Formula  System  Functional  Remark  Initial-state indium 1s core-electron binding energy minus its mean value in the film without defects [eV]  Change in the atom's initial-state In 1s binding energy on introducing the defect [eV]
InGaZnO₄ (amorphous, quench rate = 270 K/ps)  In atom (bonded to 6 O; 2.37 Å from the defect) at an O vacancy (charge 0; the missing O was bonded to 1 In, 1 Ga and 2 Zn; nearest metals Zn at 1.7 Å, Zn at 1.7 Å, Ga at 1.7 Å, In at 2.4 Å and In at 3.4 Å)  DFT (r2SCAN)  not checked against measurements; a learned potential made the glass; includes a lasting rearrangement of the glass; with the core hole its sign may differ  0.07  -0.14